{"formula": "orthorhombic Pb₂GeSe₄", "sg": "Ama2, no. 40", "xc": "PET-OMAD-S (machine-learned potential)", "elastic Debye temperature [K]": 132.5}
{"formula": "orthorhombic SrFe₂In₃", "sg": "Cmcm, no. 63", "case": "Cu at the Fe position (Cu_Fe), on 1 of 8 sublattice sites", "xc": "MACE-MPA-0 (machine-learned potential)", "remark": "not the ground state", "substitution energy [eV]": -0.64}
{"formula": "(001)-oriented low-temperature orthorhombic NaCN surface", "sg": "Pmmn, no. 59", "case": "4.9 Å thick film", "xc": "MS1", "ionization energy [eV]": 7.56}
{"formula": "rhombohedral MoAl₅", "sg": "R3̄c, no. 167", "case": "Hg at the Al position (Hg_Al) (next to 9 Al and 3 Mo), on 1 of 40 sublattice sites", "xc": "r2SCAN+SOC", "density of states within about 0.4 eV of the Fermi level [states/eV per atom]": 0.220}
{"formula": "(112̄0)-oriented hexagonal La₂GaAl₂Ge surface", "sg": "P6̄m2, no. 187", "case": "8.6 Å thick film", "xc": "r2SCAN+SOC", "density of states within about 0.2 eV of the Fermi level [states/eV per atom]": 0.683}
{"formula": "monoclinic HfZr₃C₂N₂", "sg": "C2/m, no. 12", "xc": "PBEsol", "volume [Å³/atom]": 12.2}
{"formula": "(001)-oriented monoclinic Y₃Au₄Ga₂ surface", "sg": "C2/m, no. 12", "case": "7.7 Å thick film", "xc": "PBEsol", "density of states within about 0.2 eV of the Fermi level [states/eV per atom]": 0.748}
{"formula": "Y6CSe3S2", "sg": "C2/m", "xc": "HSE06", "calculated band gap [eV]": 0.00}
{"formula": "Ti2IrGe2", "sg": "C2/m", "case": "(001) surface, 8.4 Å film", "xc": "r2SCAN", "mean distance to the nearest neighbour [Å]": 2.523, "distance between the film's outermost nuclei [Å]": 6.980, "shortest distance between two atoms [Å]": 2.446}
{"formula": "(110)-oriented cubic HfCoNiIn surface", "sg": "F4̄3m, no. 216", "case": "6.6 Å thick film", "xc": "PBEsol", "surface energy [J/m2]": 1.79}
{"formula": "orthorhombic InGa₄N₄Sb", "sg": "Imm2, no. 44", "xc": "SCAN+rVV10", "density of states within about 0.4 eV of the Fermi level [states/eV per atom]": 0.094}
{"formula": "tetragonal Ba₃In₂O₅Se", "sg": "P4/mmm, no. 123", "case": "neutral missing Ba atom (v_Ba) (12-fold site), 33-site supercell, all Δμ = 0 relative to the elemental phases", "xc": "PET-OMAD-S+D3(BJ) (machine-learned potential)", "formation energy [eV]": 7.79}
{"formula": "tetragonal MgAu₅Al", "sg": "P4/mmm, no. 123", "case": "Cu at the Au position (Cu_Au) (12-fold site), on 1 of 20 sublattice sites", "xc": "mBEEF", "density of states within about 0.4 eV of the Fermi level [states/eV per atom]": 0.286}
{"formula": "InGaSe2", "sg": "Pmma", "case": "sheet, 2 layers", "xc": "HSE06+D3", "cleavage energy [J/m2]": 0.19}
{"formula": "orthorhombic Nb₂WMo₄", "sg": "Fmm2, no. 42", "case": "Ta at the Nb position (Ta_Nb) (next to 2 Mo, 4 Nb and 2 W), 25% Ta substitution", "xc": "HSE06", "density of states within about 0.4 eV of the Fermi level [states/eV per atom]": 0.460}
{"formula": "Au6Ag2Ge", "sg": "Cmmm", "xc": "PET-OMat-S (machine-learned potential)", "volume [Å³/atom]": 18.4}
{"formula": "PoGa2Se4", "sg": "I4/m", "xc": "LAK", "mean electron effective mass [m_e]": 0.30}
{"formula": "monoclinic GeBi₄S₇", "sg": "Cm, no. 8", "case": "As at the Bi position (As_Bi) (site 2 of 4), on 1 of 12 sublattice sites", "xc": "TASK", "calculated widest gap near the Fermi level [eV]": 1.552, "calculated gap between filled and empty levels [eV]": 1.552}
{"formula": "(001)-oriented orthorhombic NbPtSi surface", "sg": "Pnma, no. 62", "case": "7.4 Å thick film", "xc": "PBEsol", "density of states within about 0.2 eV of the Fermi level [states/eV per atom]": 0.780}
{"formula": "rhombohedral Ti₂CAs", "sg": "R3̄m, no. 166", "xc": "PBEsol", "elastic Debye temperature [K]": 396.3}
{"formula": "triclinic Na₂In₂AsP", "sg": "P1̄, no. 2", "xc": "HSE06", "shear modulus (Hill average) [GPa]": 15.93, "Young's modulus (Hill average) [GPa]": 41.16, "energy of mixing from NaInP and NaInAs in the C2/m structure [meV/atom]": 0.914, "Poisson's ratio (Hill average)": 0.292, "longitudinal speed of sound in a polycrystal [km/s]": 3.667, "transverse speed of sound in a polycrystal [km/s]": 1.986}
{"formula": "orthorhombic Pd₇Au₃Zn₂", "sg": "Fmmm, no. 69", "xc": "PBEsol", "density of states within about 0.4 eV of the Fermi level [states/eV per atom]": 0.722}
{"formula": "ZnIn5Te8", "sg": "C2", "xc": "r2SCAN+D4", "density of states within about 0.4 eV of the Fermi level [states/eV per atom]": 0.420}
{"formula": "CsKS", "sg": "P4/nmm", "case": "(100) surface, 15.1 Å film", "xc": "r2SCAN+D3(BJ)", "surface energy [J/m2]": 0.35}